DFT results

DFT-PBEsol run on (101)-oriented Sn4CuTi surface in No. 124, 8.4 Å film finished: average distance from each atom to its closest neighbor = 2.674 Å, slab thickness between the outermost nuclei = 6.814 Å, shortest interatomic distance = 2.498 Å